monoclinic Ca2ZnIn2 in C2/m by r²SCAN → density ρ 4.672 g cm⁻³, ⟨dNN⟩ 2.936 Å, unit cell dimension a 11.39 Å, unit-cell edge length b 4.640 Å, c-axis lattice parameter 11.31 Å, cell angle beta (conventional cell) 116.8 °
orthorhombic Si3O4 in Pbam by r²SCAN → density ρ 3.526 g cm⁻³, ⟨dNN⟩ 1.766 Å, unit cell dimension a 6.855 Å, unit-cell edge length b 7.833 Å, c-axis lattice parameter 2.601 Å, mean distance between the Si site and its first-shell neighbors 1.878 Å
VPtTe4 in P2/m by rev-vdW-DF2 → density ρ 8.109 g cm⁻³, ⟨dNN⟩ 2.710 Å, unit cell dimension a 5.824 Å, unit-cell edge length b 3.868 Å, c-axis lattice parameter 6.878 Å, cell angle beta (conventional cell) 90.91 °
rhombohedral In2Ga2N3As in R3m by r²SCAN → density ρ 6.276 g cm⁻³, ⟨dNN⟩ 2.064 Å, unit cell dimension a 3.556 Å, c-axis lattice parameter 35.22 Å, mean bond length between the N site and its 4 nearest neighbours 2.120 Å
Na2TlBr3 in Immm by PBEsol → density ρ 4.593 g cm⁻³, ⟨dNN⟩ 2.980 Å, unit cell dimension a 4.288 Å, unit-cell edge length b 6.281 Å, c-axis lattice parameter 13.16 Å, mean bond length between the Na site and its 6 nearest neighbours 3.041 Å
Co2CuSn4 in C2/m by r²SCAN → density ρ 7.680 g cm⁻³, ⟨dNN⟩ 2.560 Å, unit cell dimension a 11.65 Å, unit-cell edge length b 3.053 Å, c-axis lattice parameter 8.179 Å, cell angle beta (conventional cell) 102.6 °
beta-O by r²SCAN+D3(BJ) → density ρ 1.630 g cm⁻³ [measured: density = 1.495 g/cm³ (β, crystallographic)]
tetragonal Zn2TiO4 in I4/mmm by HSE06 → density ρ 5.222 g cm⁻³, ⟨dNN⟩ 1.869 Å, unit cell dimension a 3.859 Å, c-axis lattice parameter 10.36 Å, mean distance between the Zn site and its first-shell neighbors 1.838 Å [measured: Zn2TiO4 (spinel, Fd-3m): density = 5.295 g/cm³ (X-ray density)]
orthorhombic Mg3RuPd2InGa2 in Amm2 by r²SCAN → density ρ 6.994 g cm⁻³, ⟨dNN⟩ 2.644 Å, unit cell dimension a 3.217 Å, unit-cell edge length b 12.75 Å, c-axis lattice parameter 7.424 Å, mean bond length between the Ga site and its 4 nearest neighbours 2.608 Å
monoclinic OsGaO4 in P21/c by r²SCAN → density ρ 8.581 g cm⁻³, ⟨dNN⟩ 1.938 Å, unit cell dimension a 5.461 Å, unit-cell edge length b 4.512 Å, c-axis lattice parameter 5.476 Å, cell angle beta (conventional cell) 111.7 °
cubic Ba2LaSbO6 in Fm-3m by PBEsol → density ρ 6.533 g cm⁻³, ⟨dNN⟩ 2.240 Å, unit cell dimension a 8.626 Å, mean bond length between the La site and its 6 nearest neighbours 2.317 Å
hexagonal La2Pt8NiPd in P6/mmm by r²SCAN → density ρ 15.27 g cm⁻³, ⟨dNN⟩ 2.713 Å, unit cell dimension a 5.393 Å, c-axis lattice parameter 17.30 Å